{"formula": "Pb2TiO6Te", "sg": "R3, rhombohedral", "xc": "DFT-HSE06", "ΔH_f [eV atom⁻¹]": -1.61}
{"formula": "Al6Ga6Ca4Li", "sg": "Im-3m, cubic", "xc": "DFT-r2SCAN", "ΔH_f [eV atom⁻¹]": -0.29}
{"formula": "HfLuB4", "sg": "P6/mmm, hexagonal", "xc": "DFT-r2SCAN", "ΔH_f [eV atom⁻¹]": -0.93}
{"formula": "Ni7Co5", "sg": "Cmmm, orthorhombic", "xc": "DFT-r2SCAN", "ΔH_f [eV atom⁻¹]": 0.00}
{"formula": "InSi8P", "sg": "R3m", "xc": "DFT-HSE06", "ΔH_f [eV atom⁻¹]": -0.03}
{"formula": "Ti7Hf3O20", "sg": "P2/c, monoclinic", "xc": "DFT-HSE06", "ΔH_f [eV atom⁻¹]": -3.31}
{"formula": "Sn5TeS4", "sg": "Pnma, orthorhombic", "xc": "DFT-r2SCAN", "ΔH_f [eV atom⁻¹]": -0.42}
{"formula": "Al4Zn15O20", "sg": "I-4, tetragonal", "xc": "DFT-r2SCAN", "ΔH_f [eV atom⁻¹]": -1.94}
{"formula": "Sc6O5", "sg": "C2/m, monoclinic", "xc": "DFT-PBEsol", "ΔH_f [eV atom⁻¹]": -2.80}
{"formula": "ScTe", "sg": "P4/nmm, tetragonal", "xc": "r2SCAN+rVV10", "ΔH_f [eV atom⁻¹]": -1.30}
{"formula": "HfCu2O3", "sg": "P63cm, hexagonal", "xc": "r2SCAN+U", "ΔH_f [eV atom⁻¹]": -2.15}
{"formula": "Al2O3", "sg": "Pna21, orthorhombic", "xc": "DFT-r2SCAN", "ΔH_f [eV atom⁻¹]": -3.28, "experimental value": "formation enthalpy -1662 kJ/mol (κ, 298.15 K)"}